Calculated properties

## trigonal SnSbAs (P3m1)
r2SCAN+rVV10 results
states at Fermi level with spin-orbit coupling: 0.54 per eV per atom

## monoclinic Pd3Ag2Au4 (C2/m)
r2SCAN results
states at Fermi level with spin-orbit coupling: 0.31 per eV per atom

## Sr3Au2P4 (C2/m)
r2SCAN results
states at Fermi level with spin-orbit coupling: 0.34 per eV per atom

## rhombohedral Ta2V3Ge (R-3m)
r2SCAN results
states at Fermi level with spin-orbit coupling: 0.86 per eV per atom

## orthorhombic Y4GeTe3 (Cmmm)
r2SCAN+rVV10 results
states at Fermi level with spin-orbit coupling: 0.37 per eV per atom

## monoclinic Y6PtP2Se3 (C2/m)
r2SCAN results
states at Fermi level with spin-orbit coupling: 0.51 per eV per atom

## trigonal ZrTiSbAs (P-3m1)
r2SCAN results
states at Fermi level with spin-orbit coupling: 0.35 per eV per atom

## monoclinic Sr3Au4Sb2 (C2/m)
r2SCAN+rVV10 results
states at Fermi level with spin-orbit coupling: 0.24 per eV per atom

## orthorhombic Hf3Se (Cmcm)
r2SCAN results
states at Fermi level with spin-orbit coupling: 0.55 per eV per atom

## BiOTeSe2 (P4/nmm)
r2SCAN results
states at Fermi level with spin-orbit coupling: 0.16 per eV per atom

## rhombohedral La8AsP3Te4 (R-3m)
r2SCAN+rVV10 results
states at Fermi level with spin-orbit coupling: 0.44 per eV per atom

## SrTa2Nb2O6 (P4/mmm)
r2SCAN results
states at Fermi level with spin-orbit coupling: 0.17 per eV per atom

## monoclinic CaAu4Ge2 (C2/m)
r2SCAN results
states at Fermi level with spin-orbit coupling: 0.20 per eV per atom

## hexagonal Ba2Mg6Sn3 (P-62m)
r2SCAN results
states at Fermi level with spin-orbit coupling: 0.33 per eV per atom

## CaMgAuAl (Cmc21)
r2SCAN results
states at Fermi level with spin-orbit coupling: 0.40 per eV per atom

## monoclinic SrRhBi (P2_1/c)
r2SCAN+rVV10 results
states at Fermi level with spin-orbit coupling: 0.27 per eV per atom

## YCoIr (Imma)
r2SCAN results
states at Fermi level with spin-orbit coupling: 0.61 per eV per atom
cohesive energy with spin-orbit coupling: 5.60 eV/atom

## La14AlBi (P4/mmm)
r2SCAN results
states at Fermi level with spin-orbit coupling: 0.92 per eV per atom

## YSc2RhPd2Sn3 (Amm2)
r2SCAN results
states at Fermi level with spin-orbit coupling: 0.34 per eV per atom

## tetragonal ZrIr4Zn2Ge (P4/mmm)
r2SCAN results
states at Fermi level with spin-orbit coupling: 0.23 per eV per atom

## tetragonal Co5Ir4 (I4/mmm)
r2SCAN results
states at Fermi level with spin-orbit coupling: 1.12 per eV per atom
cohesive energy with spin-orbit coupling: 5.35 eV/atom

## tetragonal Pt7Ge2Sb (I4/mmm)
r2SCAN results
states at Fermi level with spin-orbit coupling: 0.26 per eV per atom

## tetragonal PtZnIn4 (P4/mmm)
r2SCAN results
states at Fermi level with spin-orbit coupling: 0.34 per eV per atom

## hexagonal Hf3Ti3CoTe2 (P-62m)
r2SCAN results
states at Fermi level with spin-orbit coupling: 0.64 per eV per atom

## monoclinic Pd3Au2Zn2 (C2/m)
r2SCAN results
states at Fermi level with spin-orbit coupling: 0.36 per eV per atom

## tetragonal YHf4Ir5 (P4/mmm)
r2SCAN results
states at Fermi level with spin-orbit coupling: 0.59 per eV per atom
cohesive energy with spin-orbit coupling: 6.97 eV/atom

## tetragonal Ir8In (I4/mmm)
r2SCAN results
states at Fermi level with spin-orbit coupling: 1.04 per eV per atom

## hexagonal Ca3WN3 (P6_3/m)
r2SCAN results
states at Fermi level with spin-orbit coupling: 0.28 per eV per atom
cohesive energy with spin-orbit coupling: 5.06 eV/atom

## trigonal AlRhIrO6 (P-31c)
r2SCAN results
states at Fermi level with spin-orbit coupling: 0.23 per eV per atom
cohesive energy with spin-orbit coupling: 5.08 eV/atom

## cubic NbMnFeSn (F-43m)
r2SCAN results
states at Fermi level with spin-orbit coupling: 0.38 per eV per atom

## monoclinic Au2Zn8Ga (C2/m)
r2SCAN results
states at Fermi level with spin-orbit coupling: 0.26 per eV per atom

## trigonal PdSb2O6 (P321)
r2SCAN results
states at Fermi level with spin-orbit coupling: 0.15 per eV per atom